DFT results

Compound  Case  Theory  Remark  Rigid separation energy of neutral SiF3 from the surface (no atoms relaxed) [eV]
(111) face of silicon with every top atom singly terminated by hydrogen and a subsequent HF loading of 2.6 nm⁻²  recoil ejection of SiF3 from the surface, whole SiF3 group kicked along the outward surface normal, 1 Si–Si bond to the surface, group's Si atom 0.65 Å below the topmost atom, 1.15 nm² cell, 0 K  DFT (r2SCAN)  this method missed its lab check on differences between elements' cohesive energies  3.25